## methylated amorphous SiO2 (a model of SiOCH), with 2.8 Si-CH3 and 1.4 OH per nm², reaction O-[C4H12NSi]* + CoCp2 → O-Co(C5H5)* + [C4H12NSi]C5H5 (CoCp2 = bis(cyclopentadienyl)cobalt) at a full inhibitor layer of bis(dimethylamino)dimethylsilane (bound by SiMe2(NMe2)2 + H* → SiC4H12N* + C2H7N; 0.7 per nm²), 1.45 nm² cell, gas at 10 Pa
transition-state theory on r2SCAN+rVV10 results
remark: not checked against measurements; from a constrained structure, not a true saddle; one patch of a glass that a learned potential made; the slab may have a lower form; with estimated vibrations
log10(A / s⁻¹) for the reaction from the adsorbed state at 250 °C: 12.1
log10[k(250 °C)/s⁻¹] for the adsorbed precursor state reacting: -29.5